Simulation summary

r2SCAN predicts that I replacing Br (I_Br) (4-fold site) in Li2CsBr3 (P-4m2) (sublattice concentration 1/24) has a calculated largest gap near EF of 5.156 eV and a calculated electronic gap between occupied and empty levels of 5.156 eV.
evGW0@r2SCAN gives Ga replacing In (Ga_In) in ordered In0.8Al0.2As (I-4) (sublattice concentration 1/16) a calculated largest gap near EF of 0.792 eV and a calculated electronic gap between occupied and empty levels of 0.792 eV.
HSE06 gives Ag replacing Cu (Ag_Cu) in wurtzite-stannite ZnCu2SiS4 (sublattice concentration 1/8) a calculated largest gap near EF of 2.614 eV and a calculated electronic gap between occupied and empty levels of 2.614 eV. In experiments on undoped ZnCu2SiS4 (orthorhombic wurtz-stannite, Pmn21), the optical gap is 3.25 eV (optical band edge).
HISS predicts that a two-dimensional structure of ScSe2 has a calculated largest gap near EF of 3.029 eV and a calculated electronic gap between occupied and empty levels of 3.029 eV.
HSE06 gives CsCaAt3 (Cmcm) a calculated largest gap near EF of 3.602 eV and a calculated electronic gap between occupied and empty levels of 3.602 eV.
HSE06 predicts that As substituting for Te (site 1 of 2) in Pb5S2Te3 (C2/m) (1 in 9) has a calculated largest gap near EF of 0.715 eV and a calculated electronic gap between occupied and empty levels of 0.000 eV.
DD-PBE0 gives the neutral Sc vacancy (V_Sc) in ScAsO3 (R3m) (35 atoms per supercell) a calculated largest gap near EF of 4.290 eV, a calculated electronic gap between occupied and empty levels of 1.132 eV, a net spin magnetisation per cell of 1 μ_B and a largest on-site spin moment of 0.188 μ_B.
HSE06 predicts that Ge replacing Sn (Ge_Sn) in SnPb4SeTe4 (R-3m) (sublattice concentration 1/4) has a calculated largest gap near EF of 0.789 eV and a calculated electronic gap between occupied and empty levels of 0.789 eV.
HSE06 predicts that O substituting for N (6-fold site) in Mg5ZnN4 (Pmmn) (1 in 16) has a calculated largest gap near EF of 1.681 eV and a calculated electronic gap between occupied and empty levels of 0.000 eV.
HSE06 gives Pd replacing In (Pd_In) in In2Si2O7 (C2/m) (sublattice concentration 1/6) (remark: doubtful) a calculated largest gap near EF of 2.390 eV.
GW (G₀W₀@HSE06) predicts that Sb replacing Bi (Sb_Bi) in Bi2CaO4 (C2/m) (sublattice concentration 1/8) has a calculated largest gap near EF of 3.214 eV and a calculated electronic gap between occupied and empty levels of 3.214 eV.
HSE06 predicts that MnGeO3 (Cmcm) (remark: not the ground state) has a calculated largest gap near EF of 2.699 eV, a calculated electronic gap between occupied and empty levels of 2.699 eV and a largest on-site spin moment of 4.589 μ_B. Experimentally, MnGeO3 (orthopyroxene (enstatite type), Pbca) has an ordered moment of 4.27 μB (for Mn, 1.1 K, second Mn sublattice, neutron diffraction).
r2SCAN+D3(BJ)-ATM gives Ba replacing Sr (Ba_Sr) in cubic perovskite SrSiO3 (sublattice concentration 1/8) a calculated largest gap near EF of 3.663 eV and a calculated electronic gap between occupied and empty levels of 3.663 eV.
r2SCAN+D3(BJ)-ATM+SOC gives Br replacing S (Br_S) (site 1 of 4) in Ga8TeSe3S4 (Pm) (sublattice concentration 1/8) a calculated largest gap near EF of 0.399 eV and a calculated electronic gap between occupied and empty levels of 0.000 eV.
HSE06 predicts that Cd replacing Zn (Cd_Zn) in InZnRbAs2 (C2/m) (sublattice concentration 1/6) has a calculated largest gap near EF of 0.963 eV and a calculated electronic gap between occupied and empty levels of 0.963 eV.
HSE06 gives the neutral P vacancy (V_P) (site 4 of 4) in GaIn2BP4 (Pm) (32 atoms per supercell) (remark: doubtful: a hybrid seldom loses a moment, so this one has probably kept a false state from its start) a calculated largest gap near EF of 0.479 eV, a calculated electronic gap between occupied and empty levels of 0.000 eV, a net spin magnetisation per cell of 0.003 μ_B and a largest on-site spin moment of 0.002 μ_B.
HSE06 gives Au substituting for Zn in CdHgZn2S4 (P-42m) (1 in 8) a calculated largest gap near EF of 1.312 eV and a calculated electronic gap between occupied and empty levels of 0.000 eV.
HSEsol predicts that Sn substituting for Pb in a sheet of CaPb2O2Cl2 (1 in 10) has a calculated largest gap near EF of 3.526 eV and a calculated electronic gap between occupied and empty levels of 3.526 eV.
DD-RSH-CAM predicts that a neutral Ca self-interstitial (Ca_i) in TiCa2O4 (Fddd) (28 atoms per supercell) has a calculated largest gap near EF of 4.306 eV and a calculated electronic gap between occupied and empty levels of 2.568 eV.
PBE0 predicts that Zn replacing Cd (Zn_Cd) (site 1 of 3) in ordered Mg0.25Cd0.75S (P3m1) (sublattice concentration 1/12) has a calculated largest gap near EF of 3.239 eV and a calculated electronic gap between occupied and empty levels of 3.239 eV.
DSH predicts that N replacing O (N_O) (site 2 of 3) in GaBi3O6 (P21/c) (sublattice concentration 1/24) (remark: doubtful) has a calculated largest gap near EF of 2.066 eV.
DD-r2SCANH predicts that the neutral Pt vacancy (V_Pt) (4-fold site) in Pt2RbSe3 (R-3m) (24 atoms per supercell) has a calculated largest gap near EF of 0.467 eV.
HSE06 predicts that Bi replacing Sn (Bi_Sn) in Sn2Ba3O7 (I4/mmm) (sublattice concentration 1/4) (remark: doubtful) has a calculated largest gap near EF of 1.101 eV, a net spin magnetisation per cell of 0.500 μ_B and a largest on-site spin moment of 0.110 μ_B.
HSE06 gives the neutral N vacancy (V_N) (site 4 of 4) in SnMg3SrN4 (Cm) (27 atoms per supercell) a calculated largest gap near EF of 1.471 eV, a calculated electronic gap between occupied and empty levels of 0.581 eV, a net spin magnetisation per cell of 1 μ_B and a largest on-site spin moment of 0.064 μ_B.
HSE06 gives AgCr3O8 (P-1) a calculated largest gap near EF of 2.057 eV, a calculated electronic gap between occupied and empty levels of 2.057 eV and a largest on-site spin moment of 2.511 μ_B.
PBEsol predicts that ordered ZnS0.25Se0.75 (Amm2) has a calculated largest gap near EF of 1.321 eV and a calculated electronic gap between occupied and empty levels of 1.321 eV.
HSE06 gives Sb substituting for Sn in SrSnGeO5 (C2/c) (1 in 4) a calculated largest gap near EF of 3.517 eV and a calculated electronic gap between occupied and empty levels of 0.000 eV.
BLYP predicts that a neutral In vacancy (site 3 of 5) in In5GaP5As (Pmm2) (24-atom cell) (remark: doubtful: the moment doesn't fit the electron count, so bands are partly filled on this k-mesh) has a calculated largest gap near EF of 0.470 eV and a calculated electronic gap between occupied and empty levels of 0.000 eV.
HSE06 predicts that the neutral Ba vacancy (V_Ba) in BaLiOH (P4/nmm) (32 atoms per supercell) (remark: doubtful: the moment doesn't fit the electron count, so bands are partly filled on this k-mesh) has a calculated largest gap near EF of 3.618 eV, a calculated electronic gap between occupied and empty levels of 0.000 eV, a net spin magnetisation per cell of 1.5 μ_B and a largest on-site spin moment of 0.288 μ_B.
HSE06 gives Mg3N2 (Ia-3) a calculated largest gap near EF of 2.780 eV and a calculated electronic gap between occupied and empty levels of 2.780 eV. As measured, it has a band gap of 2.8 eV (anti-bixbyite).
HISS predicts that Si replacing P (Si_P) in SnCaP2O8 (C2/m) (sublattice concentration 1/6) (remark: doubtful) has a calculated largest gap near EF of 3.454 eV.
PBE0-1/3 gives a neutral O interstitial in Hg5O4Cl2 (Ibam) (44-atom cell) a calculated largest gap near EF of 2.813 eV and a calculated electronic gap between occupied and empty levels of 2.813 eV.